Computed values

crystal, system, functional, remark, ⁹¹Zr Fermi contact term A_iso [MHz]
monoclinic ZrO2, "Sc_{Zr}-V_{O} associate, charge 0, spin 1/2, on the O site with 3 Zr at a mean 2.09 Å, about C1 symmetry, nucleus: Zr with 6 O at 2.04 to 2.26 Å, 3.45 Å from the atom with the most spin", PBEsol on HSE06 geometries, "hardly checked against measurements for such a metal; much of the isotropic part may be the PAW potential's error; the isotropic part is numerically unsure by about 3 MHz; the orbital term is left out, and may be large; the isotropic part lacks core polarization", -42.6